Calculated properties

* free-standing monolayer 2H-MoTe2: G0W0 from r²SCAN theoretical VBM–CBM gap 1.67 eV
* amorphous mixed oxide of indium, gallium and zinc in the atomic proportions 1:3:2, O atom (bonded to 2 Ga and 1 Zn; 3.63 Å from the defect) at an O vacancy (charge 0; the missing O was bonded to 1 In and 2 Ga; nearest metals Ga at 1.5 Å, Ga at 1.6 Å, In at 2.7 Å, Zn at 3.3 Å and In at 3.5 Å): LAK on r²SCAN geometries (remark: such values missed their lab check; a learned potential made the glass) ¹⁷O NMR quadrupolar coupling parameter C_Q 5.01 MHz
* (0001)-oriented β-Si3N4 with 6.0 NH2 and 6.0 NH surface species per nm², band of the C-H stretch of CH3 bonded to N (the lower in wavenumber of 2 such; 2 modes per cell) at the reacting site after the step N-H* + SiMe2(NMe2)2 → N-SiMe2(NMe2)* + HNMe2, computational cell 1.5 nm² in area: GGA-PBEsol (remark: not checked against measurements; the product may have lower forms; rough, from few k-points) infrared intensity per cell, sum of the two in-plane polarizations 71 km/mol
* quartz (SiO2) (space group P3221), As_Si–B_Si center, charge +1, spin 1/2, about C1 symmetry, nucleus: O with 2 Si at 1.61 to 1.63 Å, 2.63 Å from the atom with the most spin: r²SCAN on HSE06 geometries (remark: HSE06, which gave the structure, may spread the hole too far; in a test radical the isotropic part was over 25% off the all-electron value) isotropic part of the ¹⁷O hyperfine tensor -11.6 MHz, electron–nuclear dipolar coupling constant T for ¹⁷O (A∥ = A_iso + 2T) -8.33 MHz
* the reaction AlH(EtCp)* → AlH* + (EtCp)* on Al/Ni-terminated NiAl(110): RPBE//rev-vdW-DF2 barrier height from the adsorbed reactant to the transition state 1.47 eV
* 6-atom Ni cluster on TiN(111) terminated by a complete O layer at the positions of the next N layer, lowest-energy geometry found, no chemical reaction with the support: r²SCAN+rVV10 (remark: this method missed its lab check; an idealized termination) energy released per atom when isolated adatoms aggregate into the cluster (positive if exothermic) 0.66 eV, reaction energy for cluster(N) → cluster(N−1) + isolated adatom, all adsorbed 0.88 eV, formation energy per metal atom (reference: bulk metal) 1.67 eV, mean adsorption energy per atom relative to free atoms (positive = exothermic) 3.18 eV, energy required to break up into separate 3- and 3-atom clusters on the surface 1.11 eV
* wurtzite-structure AlN containing 16.7 at.% magnesium and 16.7 at.% zirconium relative to total cations, (0001)-oriented film at +3% biaxial strain, single Al32Mg8Zr8N48 special quasirandom structure: LDA (remark: not checked against measurements) longitudinal acoustic velocity along c (open circuit) 7.98 km s⁻¹
* amorphous mixed oxide of indium, gallium and zinc in the atomic proportions 4:1:1, In atom (bonded to 6 O; 3.78 Å from the defect) (the lower in coupling of 2 such) at an O vacancy holding two H (charge +2; as one H on metal and a hydroxyl; the missing O was bonded to 2 In, 1 Ga and 1 Zn; nearest metals In at 1.6 Å, Ga at 2.4 Å, In at 2.5 Å, Zn at 2.8 Å and In at 3.7 Å): HSE06 on r²SCAN geometries (remark: such values missed their lab check, which had only other elements; a learned potential made the glass) ¹¹⁵In quadrupolar coupling constant C_Q -135 MHz
* MoSi2–S–MoSi2 sandwich with C11b-structure (110) leads and 7.1 interlayer atoms per nm², written bottom/top, parallel close-packed rows: r²SCAN (remark: this method missed its lab check; an idealized interface) W_sep at the weakest cut 0.41 J/m2
* gas-phase dissociation Rh(thd) → Rh + thd, thd: 2,2,6,6-tetramethyl-3,5-heptanedionato: PBE0-D3(BJ)//ωB97X-D3(BJ) (remark: not checked against measurements; a ground state's spin is unsure; an atom's spin-orbit lowering may be too small) D_0 3.29 eV
* Pt3 cluster on Ti(0001), lowest-energy geometry found, no chemical reaction with the support: GGA-PBEsol (remark: the same calculation in r2SCAN+rVV10 missed its lab check; includes a change of the slab's own moment; the program warned about an electronic state; the slab's magnetism may be an artefact) energy released per atom when isolated adatoms aggregate into the cluster (positive if exothermic) -0.05 eV, reaction energy for cluster(N) → cluster(N−1) + isolated adatom, all adsorbed -0.02 eV, formation energy per metal atom (reference: bulk metal) -1.44 eV, mean adsorption energy per atom relative to free atoms (positive = exothermic) 7.85 eV
* the gas-phase dissociative electron attachment e⁻ + RhCp(CO)2 → Rh(CO)2 + Cp⁻: ωB97M-V//ωB97X-D3(BJ) (remark: not checked against measurements) E_th (thermochemical, 0 K) 1.95 eV